* a-In–Ga–Zn–O with cation ratio In:Ga:Zn = 1:3:2, In atom (neighbours O at 2.13, 2.16, 2.17 and 2.17 Å; nearest metal Ga at 3.03 Å; 2.0 Å from the defect) with the most spin in its sphere at an O vacancy (charge +1; the missing O was bonded to 2 In and 2 Zn; nearest metals In at 2.0 Å, Zn at 2.1 Å, Zn at 2.3 Å, In at 2.8 Å and Zn at 3.2 Å): LAK on r²SCAN geometries (remark: not checked against measurements; a learned potential made the glass; the isotropic part lacks core polarization; this form is never the stable one in HSE06) ¹¹⁵In hyperfine tensor average (A_xx + A_yy + A_zz)/3 3625 MHz, ¹¹⁵In hyperfine coupling tensor principal component (smallest in magnitude) 3544 MHz, ¹¹⁵In hyperfine coupling tensor principal component (intermediate in magnitude) 3550 MHz, strongest principal hyperfine coupling to the indium-115 nucleus 3780 MHz
* gas-phase ion-pair formation e⁻ + AsCl2(NEtMe) → AsCl(NEtMe)⁺ + Cl⁻ + e⁻: ωB97M-V//ωB97X-D3(BJ) (remark: not checked against measurements) thermodynamic threshold (T = 0 K) 6.47 eV
* H at an interstitial site in amorphous Ga-Zn oxide (Ga:Zn = 1:5 at. ratio), -1 charge state, OH with O bonded to Zn×3 (2.00/2.00/2.20 Å), d(H···O) = 1.74 Å to the next O: r²SCAN (remark: a learned potential made the glass; this method's wavenumbers just missed their lab check) harmonic wavenumber of the O–H stretching mode 3125 1/cm, d(O–H) 0.994 Å, Q_B(H) 0.60 e
* gas-phase reaction SbBr → Sb + Br: a collision-limit estimate on PBE0-D3(BJ) (remark: not checked against measurements) log10 of an upper bound on the high-pressure rate constant in s⁻¹ at 200 °C -14.4, log10 of an upper bound on the high-pressure rate constant in s⁻¹ at 300 °C -9.4, log10 of an upper bound on the high-pressure rate constant in s⁻¹ at 400 °C -5.9
* wurtzite gallium mononitride, Va_N–In_Ga pair, charge +1, atom: N with 3 Ga at 1.92 to 1.94 Å and 1 In at 2.16 Å, 2.2 Å from the defect: HSE06 ΔSCF on r²SCAN geometries (remark: such values missed their lab check) N 1s core-level shift relative to the perfect crystal 0.08 eV
* gaseous GeH3(SiH3), name: (silyl)germane: B2GP-PLYP-D3(BJ)//ωB97X-D3(BJ) (remark: not checked against measurements) adiabatic ionisation energy 9.35 eV
* gas-phase dissociative electron attachment e⁻ + InMe(OtBu) → InMe + OtBu⁻: B2GP-PLYP-D3(BJ)//ωB97X-D3(BJ) (remark: not checked against measurements) thermodynamic threshold (T = 0 K) 0.18 eV
* adsorbed Si2Cl6 on the silicon-terminated (210) surface of TiSi (indexed with b < c < a): rev-vdW-DF2 vibrational zero-point energy change accompanying adsorption 0.01 eV, net Bader charge of the adsorbate -0.26 e, ΔWF on adsorption, 0.97 nm² per adsorbate -0.33 eV, highest harmonic vibrational frequency of the adsorbate 567 1/cm
* rutile germanium(IV) oxide (P42/mnm), Va_O–Va_Ge pair, charge state -2: r²SCAN (remark: such values missed their lab check) O 1s binding energy shift relative to defect-free bulk in the initial-state approximation (single atom 2.0 Å from the defect centre) -1.76 eV, O 1s binding-energy shift from the defect-free crystal in the initial-state approximation (average of 2 atoms 2.2 Å from the defect center) -2.15 eV, O 1s binding energy shift relative to defect-free bulk in the initial-state approximation (single atom 2.3 Å from the defect centre) -2.55 eV, Ge 2p binding energy shift relative to defect-free bulk in the initial-state approximation (single atom 2.4 Å from the defect centre) -0.36 eV, Ge 2p binding energy shift relative to defect-free bulk in the initial-state approximation (single atom 2.8 Å from the defect centre) 0.01 eV, initial-state O 1s core-level shift (CLS, binding-energy scale) from the perfect lattice for one atom in the shell 2.9 Å from the defect center, ranked 3rd of the shell's 3 site classes by decreasing value -2.62 eV
* Ni (Fm-3m), interstitial N at the 1/2⟨110⟩ edge dislocation, Burgers vector 1/2⟨110⟩, line along ⟨112⟩, glide plane (111), one defect per 8.7 Å of line: RPBE (remark: the same calculation in r2SCAN missed its lab check) binding energy to the dislocation (positive = attractive) 0.52 eV
* a-In–Ga–Zn–O with cation ratio In:Ga:Zn = 1:1:2, In atom (bonded to 4 O and 1 H; to 5 O without the defect; 1.80 Å from the defect) at an O vacancy holding two H (charge 0; as two H on metals; the missing O was bonded to 3 In and 1 Zn; nearest metals In at 2.1 Å, Zn at 2.3 Å, In at 2.5 Å, In at 2.6 Å and Zn at 3.4 Å): r²SCAN (remark: not checked against measurements; a learned potential made the glass; includes a lasting rearrangement of the glass; with the core hole its sign may differ) In 1s binding energy shift in the initial-state approximation, relative to the In mean in the pristine film 0.24 eV, initial-state indium 1s core-electron binding energy minus that of the same atom without the defect 0.03 eV
* Ti(HCl)(NH)Cl on N/Ti-terminated TiN(100): optB88-vdW//rev-vdW-DF2 (remark: the same calculation in rev-vdW-DF2 missed its lab check) ΔE_form (ref. Ti(s), HCl(g), NH3(g), H2(g)) -3.07 eV
* bare C54-TiSi2(001), surface Ti atom (bonded to 8 Si, and to I of the adsorbate; 0.1 Å above the adsorbate-free surface's top heavy atom; one of 2 alike) beside intact adsorbed HfI4, coverage 0.64 per nm²: r²SCAN on r²SCAN+rVV10 geometries (remark: the thin slab distorts; the surface is metastable, as it has a lower form) Ti Bader charge (ground state) 1.28 e, Bader charge on Ti in the core-hole state, including the charge of the hole 0.88 e
* monoclinic (P21/c) HfO2 with Zr on 25% of the cation sites, stress-free, one quasi-random Hf24Zr8O64 cell: r²SCAN+rVV10 (remark: not checked against measurements) bulk modulus K (VRH) 186 GPa, Hill-averaged shear modulus 102 GPa
* (2×2)-O/Ru(0001) (0.25 ML, hcp hollow), Ru atom (bonded to 10 C) of intact adsorbed (2,4-dimethylpentadienyl)(ethylcyclopentadienyl)ruthenium, surface concentration Γ = 0.99 nm⁻²: r²SCAN+rVV10 min. Ru-C bond distance 2.14 Å, longest Ru–C bond length 2.32 Å, height h above the top non-H atom of the adsorbate-free slab 3.2 Å
* beta-trisilicon tetranitride, Va_N–Ge_Si pair, N site type: 3 × Si at mean 1.74 Å, spin polarization 0 μB at q = +1 and 1 μB at q = 0, metastable minimum used for q = 0: DD-r²SCAN generalized coordinate change ΔQ, charge states +1/0 2.00 amu^½ Å, maximum atomic displacement between charge states +1 and 0 0.15 Å
* RuCp2 adsorbed on bare Ge(100), with buckled dimers (p(2×2)), undissociated, 0.78 molecules/nm²: RPA+rSE@PBEsol//r²SCAN+rVV10 (remark: not checked against measurements; partly dissociated, with a bond stretched by over 18%) adsorption energy (negative if bound) -1.22 eV
* freestanding corundum-type Al2O3 (α phase, R-3c) nanosheet with (11-20) faces and a thickness of 6 cation layers, hkl in the 4.8 × 4.8 × 13.0 Å cell setting, 2 NH3/36 Å² adsorbed on each face: r²SCAN+rVV10 (remark: not checked against measurements) in-plane surface stress τ in the direction of the 5.12 Å cell vector (positive in tension) -0.54 N/m, surface stress f_⊥ (perpendicular to the 5.12 Å cell edge, positive for tension) 0.77 N/m, magnitude of the surface stress f_xy (x along the 5.12 Å cell edge) 1.49 N/m
* *CH2N → *HCN + *H on t-WSi2(112) (tetragonal phase, Si-terminated): harmonic transition-state theory on RPBE//rev-vdW-DF2 (remark: the barrier may be too low, as DFT didn't follow the whole path) log10 k_fwd (s⁻¹) at 200 °C -0.5, log10 k_fwd (s⁻¹) at 300 °C 1.9, log10 k_fwd (s⁻¹) at 400 °C 3.7
* N migration toward the Si-terminated (011) face of IrSi from below, axes b < a < c, 1.3 N atoms/nm², from its most stable site 2.15 to 4.3 Å deep to that up to 2.15 Å deep: rev-vdW-DF2 (remark: not checked against measurements; a whole plane shifted sideways, so it may depend on the slab's size) overall activation barrier E_a (not ZPE-corrected) 1.32 eV, zero-point energy (ZPE) contribution to the activation barrier -0.03 eV, pre-exponential factor at 300 °C 8.7e+12 s⁻¹
* clean monoclinic HfO2(-111), ordered monolayer of the phosphonic acid C4H11O3P (R-PO(OH)2 → RPO3H* + H*, R = butyl, H* on a surface anion), molecules packed at 2.29 per nm², 1 to a cell: r²SCAN+rVV10 on rev-vdW-DF2 geometries (remark: not checked against measurements; protons moved, so the layer isn't quite the equation's product) grafting energy per molecule from the vapour onto the ungrafted surface (favourable when negative) -4.29 eV
* a-In–Ga–Zn–O with cation ratio In:Ga:Zn = 3:1:1, O atom (bonded to 2 In and 2 Ga; 3.61 Å from the defect) at interstitial H (charge +1; as a hydroxyl; nearest metals In at 2.4 Å, In at 2.5 Å, In at 2.6 Å, Ga at 3.1 Å and In at 3.1 Å): r²SCAN (remark: such values missed their lab check; a learned potential made the glass) C_Q(¹⁷O) 4.34 MHz, EFG asymmetry parameter η 0.57
* wet-chemical oxidation of the Ge-Ge bond in a Ge(GeH3)2F-GeH3 cluster representing germanium by aqueous HO2⁻, 1 M etchant, +3 explicit H2O, multi-step oxidation: PBE0-D3(BJ)/SMD//B3LYP-D4 (remark: this method missed its lab check; no saddle was found, so a constrained structure stands in for it; in ωB97M-V/SMD it lies below a neighboring minimum, so is no barrier from that side) Gibbs free energy of the first transition state (Ge-O bond formation) relative to the separated reactants at 25 °C 20.6 kJ/mol
* the reaction Si2Cl6(g) → 1/2 Si(s) + 3/2 SiCl4(g): RPBE//rev-vdW-DF2 (remark: not checked against measurements) electronic reaction energy ΔE_r -0.11 eV, Gibbs free energy of reaction at 200 °C and 1 bar partial pressure of each gas -0.38 eV, Gibbs free energy of reaction at 300 °C and 1 bar partial pressure of each gas -0.42 eV, Gibbs free energy of reaction at 400 °C and 1 bar partial pressure of each gas -0.47 eV
* the gas-phase reaction RuH2(CO)4 → RuH2(CO)3 + CO: a collision-limit estimate on ωB97M-V//PBE0-D3(BJ) (remark: not checked against measurements) log10 of an upper bound on the high-pressure rate constant in s⁻¹ at 200 °C 2.0, log10 of an upper bound on the high-pressure rate constant in s⁻¹ at 300 °C 4.9, log10 of an upper bound on the high-pressure rate constant in s⁻¹ at 400 °C 6.9
* Al3Sc (Pm-3m), I trapped at a vacancy of Al: RPBE on rescaled r²SCAN geometries (remark: not checked against measurements; the small cell strains the interstitial, raising its energy) log₁₀(N_vac/N_host) for a trapped I fraction of 0.5 at T = 100 °C -49.3, log₁₀(N_vac/N_host) for a trapped I fraction of 0.5 at T = 400 °C -27.3, log₁₀(N_vac/N_host) for a trapped I fraction of 0.5 at T = 800 °C -17.1
* a free-standing (100) film of 6 cation layers cut from polar orthorhombic (Pca21) Hf0.5Zr0.5O2, polar axis c, Hf and Zr in alternate planes, 1×2 cell, bare, doped with 1 Ge for Hf per 51 Å² cell, dopants in the middle layers: PBEsol on r²SCAN+rVV10 geometries (remark: not checked against measurements; includes the doped film's leaving its phase) E_sol (from rutile GeO2, releasing m-HfO2) -0.038 eV per Ge
* amorphous gallium zinc oxide with an atomic Ga:Zn ratio of 1:2, Zn atom (bonded to 4 O; 3.66 Å from the defect) at interstitial H (charge +1; as a hydroxyl; nearest metals Zn at 2.5 Å, Zn at 2.7 Å, Zn at 2.8 Å, Ga at 2.8 Å and Ga at 3.1 Å): HSE06 on r²SCAN geometries (remark: such values missed their lab check; a learned potential made the glass; includes a lasting rearrangement of the glass) ⁶⁷Zn NQCC (C_Q) -18.2 MHz
* single Ru adatom on Mo(110) with Ag in a quarter of its top layer: transition-state theory on RPBE with r²SCAN+rVV10's prefactor (remark: not checked against measurements; the adatom is metastable, as it's lower once it enters or rearranges the surface; the added element's arrangement is assumed) single-path hopping rate in the most favourable direction at 25 °C 1.1e-16 s⁻¹, single-path hopping rate in the most favourable direction at 100 °C 5.8e-11 s⁻¹, single-path hopping rate in the most favourable direction at 250 °C 0.00020 s⁻¹, single-path hopping rate in the most favourable direction at 400 °C 0.82 s⁻¹
* reaction NH3* + Cl* → NH2* + HCl* on the Ni/Si-terminated NiSi(111) surface: harmonic transition-state theory on RPBE//rev-vdW-DF2 200 °C forward rate constant per site at unit coverages, log10(k/s⁻¹) 1.7, 300 °C forward rate constant per site at unit coverages, log10(k/s⁻¹) 4.0, 400 °C forward rate constant per site at unit coverages, log10(k/s⁻¹) 5.5, log10 of the reverse reaction rate per site in s⁻¹ at unit coverages and 300 °C 12.7
* clean Cu(111) surface, bis(ethylcyclopentadienyl)ruthenium adsorbed on a full inhibitor layer of pyridine (bound by pyridine → C5H4N* + ½ H2; 4.7 per nm²), less one molecule per cell,, 1.48 nm² surface unit cell: r²SCAN+rVV10 shortest Ru–H distance between the molecule and an inhibitor (Ru in the molecule, H in the inhibitor) 3.03 Å, precursor Ru height above the top non-hydrogen atom of the undisturbed layer 2.7 Å, net Bader charge on the adsorbed molecule -0.01 e
* Si surface vacancy on C49 ZrSi2(021) (Si-terminated), unreconstructed: r²SCAN + transition-state theory with r²SCAN vibrations (remark: this method missed its lab check on pure metals' adatoms; another, rearranged cut of this plane is lower; this ideal face wouldn't be stable in equilibrium) log₁₀(D_⊥ / cm² s⁻¹) of the defect at 300 °C, perpendicular to [100] -18.5, lg(δD) for surface mass transport, δD in cm³/s, T = 100 °C, across [100], stoichiometric crystal -40.7, lg(δD) for surface mass transport, δD in cm³/s, T = 300 °C, across [100], stoichiometric crystal -29.7, lg(δD) for surface mass transport, δD in cm³/s, T = 400 °C, across [100], stoichiometric crystal -26.7